Simulation summary

ωB97M-V//ωB97X-D3(BJ) gives the gas-phase dissociative electron attachment e⁻ + RhCp(py) → Rh(py)⁻ (rearranged) + Cp (py: pyridine) (remark: not checked against measurements) a thermochemical threshold Eth(0 K) of 3.19 eV.

B2GP-PLYP-D3(BJ)//ωB97X-D3(BJ) predicts that the gas-phase ion-pair formation e⁻ + RhMe2 → RhMe⁺ + CH3⁻ + e⁻ (remark: not checked against measurements; spin-contaminated) has a thermochemical threshold Eth(0 K) of 10.44 eV.

CCSD(T)//ωB97X-D3(BJ) gives F-atom loss on electron ionization of gaseous GeF(OH)3 (products: Ge(OH)3⁺ + F + 2 e⁻) (remark: not checked against measurements) a thermochemical threshold Eth(0 K) of 13.23 eV.

r2SCAN-D4//ωB97X-D3(BJ) predicts that the gas-phase dissociative ionization e⁻ + BMe2(SMe) → BMe(SMe) + CH3⁺ + 2 e⁻ (remark: not checked against measurements) has a thermochemical threshold Eth(0 K) of 14.11 eV.

ωB97M-V//ωB97X-D3(BJ) predicts that the gas-phase ion-pair formation e⁻ + CF2=CH → CF2⁺ + CH⁻ + e⁻ (parent molecule: 2,2-difluorovinyl radical) (remark: not checked against measurements) has a thermochemical threshold Eth(0 K) of 14.97 eV.

r2SCAN-D4//ωB97X-D3(BJ) predicts that the gas-phase dissociative ionization e⁻ + SiEtCl2 → SiCl2⁺ + C2H5 + 2 e⁻ (remark: not checked against measurements) has a thermochemical threshold Eth(0 K) of 11.28 eV.

r2SCAN-D4//ωB97X-D3(BJ) gives the gas-phase dissociative ionization e⁻ + MgCl(NMe2) → MgCl + NMe2⁺ + 2 e⁻ (remark: not checked against measurements; a ground state's spin is unsure; the ion is taken intact, though it has a lower isomer) a thermochemical threshold Eth(0 K) of 11.15 eV.

r2SCAN-D4//ωB97X-D3(BJ) predicts that the formation of the CO⁺/HfCl4⁻ ion pair in electron collisions with free HfCl4(CO) molecules (remark: not checked against measurements) has a thermochemical threshold Eth(0 K) of 13.00 eV.